Computed values

BaSrAl$_{4}$O$_{8}$ (space group P1) / DFT-HSE06 / calculated smallest direct gap 6.074 eV
W$_{3}$S$_{2}$Se$_{4}$ (space group P3m1) / DD-r2SCANH / calculated smallest direct gap 1.253 eV
CsRbLiSb (space group P2$_{1}$/m) / DFT-HSE06 / calculated smallest direct gap 1.654 eV
Sr2TeSe2 (space group I4/mmm), at 3 GPa / vdW-DF-cx / calculated smallest direct gap 1.402 eV
fergusonite lutetium tantalate (space group C2/c), -1% (001) biaxial strain / SCAN / calculated smallest direct gap 4.577 eV
C$_{2}$H$_{6}$Zn (space group P2$_{1}$/c), at 4 GPa / evGW@r2SCAN / calculated smallest direct gap 7.198 eV
AgYIn$_{2}$I$_{6}$ (space group R3) / r2SCANh / calculated smallest direct gap 2.658 eV
CsSrCO$_{3}$F (space group P$\bar{6}$m2) / DFT-r2SCAN / calculated smallest direct gap 4.883 eV
In$_{2}$STe$_{2}$ (space group C2/m) / rev-vdW-DF2 / calculated smallest direct gap 1.101 eV
Hg$_{3}$Mg$_{5}$S$_{7}$Se (space group P3m1), (0001)-plane biaxial strain: +2%, cell clamped out of plane / DFT-PBEsol / calculated smallest direct gap 0.577 eV
La2Zr2O7 (space group Fd-3m), +2.4% biaxial strain in the (111) plane / DFT-HSE06 / calculated smallest direct gap 5.574 eV / energy relative to the unstrained cell 15.76 meV/atom / mean in-plane stress, positive in tension 7.087 GPa
SiBi$_{4}$Se$_{7}$ (space group P$\bar{3}$m1), -3% (0001) biaxial strain / DFT-HSE06 / calculated smallest direct gap 0.869 eV
CrMoP$_{8}$ (space group C2) / DFT-HSE06 (remark: doubtful) / calculated smallest direct gap 0.246 eV
SnGeSi8 (space group Imm2), +2% uniaxial strain along [001], other dimensions held / DFT-HSE06 / calculated smallest direct gap 0.926 eV / energy relative to the unstrained cell 4.017 meV/atom / uniaxial stress, positive in tension 2.987 GPa
carbon dioxide-I / r2SCAN+rVV10 / calculated smallest direct gap 7.434 eV
SnSi$_{5}$ (space group P2/c) / WC / calculated smallest direct gap 0.170 eV
SiHCl3 (space group P63), at 2 GPa / DD-r2SCANH+SOC / calculated smallest direct gap 9.602 eV
NaAs$_{3}$O$_{4}$Br$_{2}$ (space group Amm2), at the lattice parameters of NaSb$_{3}$O$_{4}$Br$_{2}$ / DD-RSH-CAM+SOC / calculated smallest direct gap 2.200 eV
CsPo (space group Pbam), +2% biaxial strain in the (001) plane / DFT-HSE06 / calculated smallest direct gap 1.344 eV / energy relative to the unstrained cell 1.548 meV/atom / mean in-plane stress, positive in tension 0.313 GPa
PbBi$_{2}$ZrO$_{6}$ (space group R3) / r2SCANh / calculated smallest direct gap 3.482 eV
Ga$_{6}$AlAs$_{6}$Sb (space group R3m) / DFT-HSE06 / calculated smallest direct gap 0.518 eV
zinc thioaluminate (space group P$\bar{3}$m1) / HSE06+D3 / calculated smallest direct gap 1.959 eV / hole mass (harmonic mean over directions) 0.543 m_e
tantalum(V) nitride (space group Cmcm), +1% (100) biaxial strain / r2SCAN0 / calculated smallest direct gap 3.381 eV
SrSc$_{2}$ZrO$_{6}$ (space group P4/mmm) / DFT-PBEsol / calculated smallest direct gap 1.382 eV